Within PET-OMat-S (machine-learned potential), CoMoNbRu (space group Pmmm) (under biaxial strain of -0.5% in the (100) plane) is found to have a V/N of 14.5 Å^3/atom. Within PBE0, ordered InP$_{0.5}$As$_{0.5}$ (space group P3m1) is found to have a computed smallest direct gap of 1.540 eV.